First-principles data

Crystal  System  Functional  Remark  Lower limit of log10 of the uptake rate on TiN(100) over that on Si3N4 (150 °C)  Lower limit of log10 of the uptake rate on TiN(100) over that on Si3N4 (250 °C)  Lower limit of log10 of the uptake rate on TiN(100) over that on Si3N4 (350 °C)  Upper limit of log10 of the uptake rate on TiN(100) over that on Si3N4 (150 °C)  Upper limit of log10 of the uptake rate on TiN(100) over that on Si3N4 (250 °C)  Upper limit of log10 of the uptake rate on TiN(100) over that on Si3N4 (350 °C)
clean TiN(100) vs. amorphous Si3N4 (4.3 NH2/nm², 4.3 NH/nm²)  initial uptake of tricarbonyl(trimethylenemethane)ruthenium after the inhibitor hexanethiol (100 Pa; a full layer wherever it stays), gas-phase precursor at a pressure of 10 Pa  transition-state theory on rev-vdW-DF2//r2SCAN+rVV10 (no better than guessing on published processes)  this method missed its lab check on sticking probabilities; first steps on ideal surfaces, not a film's selectivity; one patch of a glass that a learned potential made; the limits are for a further step that takes 1 s or no time; the slab has a lower form; this approach missed its lab check on selectivity; uptake on Si3N4 is rough; uptake on TiN(100) may be too low  -76.5  -62.3  -52.6  -71.3  -56.7  -48.0